{"compound": "Bi12WMo3Te2O36", "space_group": "P1", "method": "r2SCAN", "K_0 [GPa]": 58}
{"compound": "InBO2", "space_group": "P41", "method": "r2SCAN", "net spin moment [μB/atom]": 0.00}
{"compound": "Li2V3Se4", "space_group": "P-3m1", "method": "r2SCAN", "G [GPa]": 42, "tensile modulus [GPa]": 103}
{"compound": "Li2IrF", "space_group": "P63/mmc", "method": "r²SCAN+rVV10", "formation energy per atom [eV atom⁻¹]": -1.65}